NiAl2, (100) film, about 8 Å thick ({100} on the underlying tetragonal axes), with In for the outermost Al by DFT (PBEsol) -> mean nearest-neighbour (NN) spacing 2.504 Å, thickness excluding van der Waals radii 7.156 Å, substituent–host nearest-neighbor distance in the film 2.685 Å